With r2SCAN+rVV10//rev-vdW-DF2, we obtain for hydrogen adatom on phosphorus-precovered iridium (111) (5.0 × 10¹⁴ P atoms/cm²) (cell cross-section 1.61 nm^2) (remark: the same calculation in rev-vdW-DF2 missed its lab check on clean surfaces; the clean surface's cell may differ in width) a change in adsorption energy from the clean surface (positive if weaker) of 0.12 eV.
With CCSD(T)//ωB97X-D3(BJ), we obtain for the gas-phase dissociative ionization e⁻ + SnH3Me → SnH2Me⁺ + H + 2 e⁻ (remark: not checked against measurements) a thermochemical threshold energy at 0 K of 10.37 eV.